Computed values

1. melt-quenched amorphous Ta0.95Al0.05O2.45: r²SCAN+rVV10 (remark: a learned potential made the glass; this method failed its lab check; its conductivities tend to be low) Allen-Feldman thermal conductivity (600 K) 0.803 W/(m K)